Calculations on MnCo2In (space group Fm-3m) with r2SCAN yield a theoretical density of 8.825 g/cm³, an average nearest-neighbor distance of 2.600 Å, a unit-cell edge length a of 6.004 Å and an average distance from the In site to its 8 nearest neighbors of 2.600 Å.
With r²SCAN+rVV10, we obtain for PtAl (space group R-3m) a theoretical density of 10.94 g/cm³, an average nearest-neighbor distance of 2.455 Å, a unit-cell edge length a of 4.109 Å, a c of 13.83 Å and an average distance from the Al site to its 7 nearest neighbors of 2.662 Å. In experiments on PtAl (P213), the density is 12.8 g/cm³ (X-ray).
Calculations on W4NiGaS8 (space group F-43m, No. 216) with PBEsol yield a theoretical density of 7.855 g/cm³, an average nearest-neighbor distance of 2.225 Å, a unit-cell edge length a of 9.821 Å and an average distance from the W site to its 6 nearest neighbors of 2.455 Å.
Calculations on C8H4Cr2Te8P2 (space group Cmce, No. 64) with r²SCAN+rVV10 yield a theoretical density of 4.276 g/cm³, an average nearest-neighbor distance of 1.637 Å, a unit-cell edge length a of 18.02 Å, a lattice parameter b of 9.356 Å, a c of 11.86 Å and a mean distance between the Te site and its first-shell neighbors of 2.053 Å.
With PBEsol, we obtain for ScAl2Ga2N5 (space group Imm2, No. 44) a theoretical density of 4.436 g/cm³, an average nearest-neighbor distance of 1.938 Å, a unit-cell edge length a of 3.195 Å, a lattice parameter b of 3.196 Å, a c of 22.61 Å and an average distance from the Al site to its 4 nearest neighbors of 1.909 Å.
With r2SCAN, we obtain for Lu2Pd5B4 (space group Fmmm, No. 69) a theoretical density of 10.38 g/cm³, an average nearest-neighbor distance of 2.169 Å, a unit-cell edge length a of 5.344 Å, a lattice parameter b of 9.238 Å, a c of 11.99 Å and an average distance from the Pd site to its 4 nearest neighbors of 2.387 Å.
Calculations on Pt4HgCu5 (space group P4/mmm) with PBEsol yield a theoretical density of 15.70 g/cm³, an average nearest-neighbor distance of 2.630 Å, a unit-cell edge length a of 2.783 Å, a c of 17.73 Å and an average distance from the Hg site to its 12 nearest neighbors of 2.787 Å.
With r²SCAN+D3(BJ), we obtain for ZrSn2Te6 (space group P-31c, No. 163) a theoretical density of 6.314 g/cm³, an average nearest-neighbor distance of 2.924 Å, a unit-cell edge length a of 7.262 Å, a c of 12.60 Å and an average distance from the Te site to its 3 nearest neighbors of 2.956 Å.